With DFT (r2SCAN), we obtain for hexagonal Ir₃Cr (P6₃/mmc, no. 194) a total magnetic moment per atom of 0.32 μB per atom.

With DFT (r2SCAN), we obtain for orthorhombic Nb₆O(101) (Fddd, no. 70) an E_vac − EF of 3.79 eV.